DFT results

With LDA, we obtain for SnZrBr6 in C2/m an E_f of -1.46 eV per atom.

With LDA, we obtain for In8Al in I4/mmm an E_f of 0.05 eV per atom.

Calculations on BAl3As2P2 in Pm with PBEsol yield an E_f of -0.29 eV per atom.

Calculations on Zr2Ti2Au in Cmmm with PBEsol yield an E_f of -0.19 eV per atom.

With vdW-DF-cx, we obtain for CrSO4 in C2/c (remark: doubtful: it includes the strain energy of another functional's geometry) an E_f of -1.46 eV per atom.

Calculations on Mg2AgGaTe3Se in Cm (ordered Cm structure with 50% unlike-atom pairs) with r2SCAN yield an E_f of -0.74 eV per atom.

With LDA, we obtain for AuIn2 in I4/mcm (remark: doubtful: it includes the strain energy of another functional's geometry) an E_f of -0.17 eV per atom. As measured, AuIn2 (Fm-3m) has a formation enthalpy of -18 kcal/mol (298.15 K).

Calculations on V8Pt in I4/mmm with HSE06 yield an E_f of -0.26 eV per atom.

Calculations on Ag5Cu in P4/mmm with PBEsol yield an E_f of 0.03 eV per atom.

With r2SCAN+rVV10, we obtain for LaInZnTeSe2 in Pm an E_f of -1.13 eV per atom.

With RPA@r2SCAN, we obtain for NaBrF6 in R-3m (remark: doubtful: it includes the strain energy of another functional's geometry) an E_f of -1.22 eV per atom.

With WC, we obtain for Pb2CoNbO6 in Fm-3m (remark: doubtful: it includes the strain energy of another functional's geometry) an E_f of -1.81 eV per atom.

With PBEsol, we obtain for Ti3TaCN in Amm2 an E_f of -1.05 eV per atom.

With MACE-MPA-0 (machine-learned potential), we obtain for MnNiSn in P63/mmc an E_f of -0.11 eV per atom.

With PBEsol, we obtain for SrLaVO4 in I4mm an E_f of -2.97 eV per atom.

Calculations on ordered Si0.5Ge0.4Sn0.1 in Imm2 with PBEsol yield an E_f of 0.05 eV per atom.